Within RPBE ΔSCF on r²SCAN+rVV10 geometries, a surface Cu atom (bonded to 7 Cu, and to C of the adsorbate; 0.1 Å above the adsorbate-free surface's top heavy atom) beside the adsorbed product of the step AlMe3 → AlMe2* + Me* on clean Cu(110) surface (surface coverage 0.93 nm⁻²) (remark: its lab check passed, but had no case like this; the product may have lower forms) is found to have a Cu 2p3/2 BE (vs. EF, one-point calibration to experiment) of 932.54 eV and a XPS chemical shift of Cu 2p3/2 from the substrate component of -0.27 eV.